formula & space group & case & theory & remark & result \\
\hline
monoclinic Cu3Co3La3CaLi2 & No. 5 & - & r2SCAN & doubtful: the cell and its end members may not have kept one structure & CaLaCoCu–LiLaCoCu mixing energy (Amm2 endmembers as reference) 1.753 meV/atom \\
rhombohedral SnHf2S3Se3 & No. 146 & - & vdW-DF3-opt2 & doubtful: the gap is so narrow that the bands may be inverted & directionally averaged hole effective mass (harmonic mean) 0.311 mₑ \\
EuAg4Sb2 & R-3m & - & r2SCAN & - & lowest optical phonon frequency at Γ (imaginary shown as negative) 47.73 cm⁻¹ \\
ZnWN2 & P63/mmc & - & HSE06 & - & calculated minimum direct band gap 2.343 eV \\
monoclinic Lu2S3 & No. 15 & - & r2SCAN & - & lowest optical phonon frequency at Γ (imaginary shown as negative) 70.94 cm⁻¹; Tr(κL)/3 at 300 K 4.296 W/m·K; Tr(κL)/3 at 300 K with zero isotopic mass variance 4.312 W/m·K \\
Ti2Sn & I4/mmm & +3.6% shear strain between [001] and [100] & r2SCAN+SOC & - & calculated Eg 0.00 eV \\
monoclinic ScPO4 & No. 14 & - & MGGAC & - & calculated minimum direct band gap 4.198 eV \\
trigonal Zn4Hg2Se3Te3 & No. 156 & - & Stillinger-Weber (force field) & - & bulk elastic modulus 58 GPa \\
monoclinic ordered PbS0.6Te0.4 & No. 12 & - & optB88-vdW & - & average volume per atom 30.9 Å³/atom \\
HfSnGe2O8 & C2/m & - & PET-OMAD-S (machine-learned potential) & - & Voigt–Reuss–Hill shear modulus 105.5 GPa; Young's modulus E in the Hill approximation 271.9 GPa; VRH Poisson's ratio 0.288; polycrystalline longitudinal sound velocity 6.983 km s⁻¹; speed of sound (shear waves, polycrystal) 3.808 km s⁻¹; θD from the mean sound velocity 571.3 K \\
tetragonal ordered Hg0.5Zn0.5Se & No. 115 & - & r2SCAN & - & a 4.159 Å; lattice parameter c 6.005 Å; ρ 6.776 g/cc; average nearest-neighbor distance ⟨dNN⟩ 2.520 Å; minimum first-shell distance around Se 2.472 Å; longest Se bond length in the first coordination shell 2.665 Å \\
tetragonal BiAgF4 & No. 123 & - & SevenNet-l3i5 (machine-learned potential) & - & lowest optical phonon frequency at Γ (imaginary shown as negative) 49.92 cm⁻¹ \\
tetragonal AlIn2Zr & No. 119 & - & r2SCAN & - & E_f -0.33 eV atom⁻¹ \\
tetragonal InCu2W & No. 123 & - & HSE06 & - & average volume per atom 14.9 Å³/atom \\
Al2Tl2SSe3 & P3m1 & - & PET-OMAD-S (machine-learned potential) & - & bulk elastic modulus 55 GPa \\
monoclinic ordered Ga0.25Sc0.25In0.5N & No. 8 & +2% equibiaxial strain in (100), other strain components zero & DD-r2SCANH & - & calculated minimum direct band gap 2.394 eV \\
YNb2Al4 & I4/mmm & - & PBEsol & - & DOS near EF (about ±0.2 eV) 0.557 states/eV per atom; Voigt–Reuss–Hill shear modulus 79.45 GPa; Young's modulus E in the Hill approximation 194.9 GPa; elastic modulus C11 210.3 GPa; elastic modulus C12 91.37 GPa; elastic modulus C13 68.06 GPa \\
cubic Ni3VSe4 & No. 215 & - & HSE06 & - & DOS near EF (about ±0.2 eV) 0.976 states/eV per atom \\
rhombohedral ordered In0.5Ga2.5BP4 & No. 160 & - & HISS+SOC & - & me* 0.26 mₑ \\
rhombohedral Ga2In5P5As2 & No. 160 & under biaxial strain of +1.5% in the (0001) plane & PBEsol & - & average volume per atom 25.1 Å³/atom \\
tetragonal ordered In0.2Ga0.8As & No. 82 & - & PET-OMAD-S (machine-learned potential) & - & E_f -0.28 eV atom⁻¹ \\
rhombohedral AlZnPSe & No. 160 & - & TPSS & - & calculated Eg 2.22 eV \\
tetragonal MoTiCN & No. 99 & - & HSEsol+SOC & - & DOS near EF (about ±0.2 eV) 0.389 states/eV per atom \\
hexagonal NbYN2 & No. 194 & - & RPA@r2SCAN & - & E_f -1.58 eV atom⁻¹ \\
trigonal HfSSe & No. 156 & - & LDA & doubtful: it includes the strain energy of another functional's geometry & E_f -1.50 eV atom⁻¹ \\
hexagonal CoRh2Mo3 & No. 187 & - & MACE-MPA-0 (machine-learned potential) & - & bulk elastic modulus 259 GPa \\
cubic InLaF6 & No. 225 & +2% equibiaxial strain in (001), other strain components zero & DSH+SOC & - & calculated Eg 12.15 eV \\
hexagonal Ti5Ag & No. 187 & - & HSEsol & - & calculated Eg 0.00 eV \\
Ti4C2GeAl & P-6m2 & - & SevenNet-l3i5 (machine-learned potential) & - & bulk elastic modulus 137 GPa \\
orthorhombic B2S3 & No. 36 & -0.5% uniaxial deformation along [100] & r2SCAN & - & longest B bond length in the first coordination shell 1.986 Å; ⟨ε⊥⟩ 0.071 % \\
Co6Zn3Sn2Pb & Immm & - & vdW-DF & - & net spin moment 0.14 μ_B/atom \\
cubic Na3TeF & No. 221 & under biaxial strain of -1.6% in the (001) plane & MACE-MPA-0 (machine-learned potential) & - & average volume per atom 20.9 Å³/atom \\